DFT results

RaSrTi2O6 (I4mm); DFT (r2SCAN); magnetic moment 0.0 μ_B/atom
tavorite LiMn(PO4)(OH); DFT (r2SCAN); magnetic moment 0.0 μ_B/atom
GdAu (Pm-3m); DFT (r2SCAN); magnetic moment 0.0 μ_B/atom
In2Ga4O9 (C2/m); DFT (r2SCAN); magnetic moment 0.0 μ_B/atom
AuInTe2 (C2/c); r2SCAN+rVV10; magnetic moment 0.0 μ_B/atom
RbLiCeO3 (Cmcm); DFT (r2SCAN); magnetic moment 0.0 μ_B/atom
Ti6SnSb (Pm-3); DFT (r2SCAN); magnetic moment 0.8 μ_B/atom
Sc2GaAs (Cmcm); DFT (r2SCAN); magnetic moment 0.0 μ_B/atom
LiNiSnO4 (Imma); r2SCAN+U; magnetic moment 0.1 μ_B/atom
SrHo2PdO5 (P4/mbm); DFT (r2SCAN) (remark: 4f moments left out); magnetic moment 0.0 μ_B/atom
Sb2TeI (R-3m); r2SCAN+rVV10; magnetic moment 0.0 μ_B/atom
La4IrSe3 (R-3m); r2SCAN+rVV10; magnetic moment 0.0 μ_B/atom
Ag2HgGeTe2S2 (C2); DFT (r2SCAN); magnetic moment 0.0 μ_B/atom
SrB4O7 (Pmn21); r2SCAN0; magnetic moment 0.0 μ_B/atom
NiSnF4 (C2/c); r2SCAN+U; magnetic moment 0.0 μ_B/atom
Mg(SH)I (P6_3mc); DFT (r2SCAN); magnetic moment 0.0 μ_B/atom
PbTe2 (R-3m); optB86b-vdW; magnetic moment 0.0 μ_B/atom
Zr3In (P6_3/mmc); DFT (r2SCAN); magnetic moment 0.0 μ_B/atom
TiTaN (P4/nmm); DFT (PBEsol); magnetic moment 0.0 μ_B/atom
KTeF5 (Pbcm); r2SCAN+rVV10; magnetic moment 0.0 μ_B/atom
Mg3Au2Zn (Cmmm); DFT (r2SCAN); magnetic moment 0.0 μ_B/atom
Zr5S7 (P-1); DFT (r2SCAN); magnetic moment 0.0 μ_B/atom
ordered Ta0.75Nb0.25 (Fm-3m); r2SCAN+rVV10; magnetic moment 0.0 μ_B/atom
CsH2PO2 (Pnma); DFT (r2SCAN); magnetic moment 0.0 μ_B/atom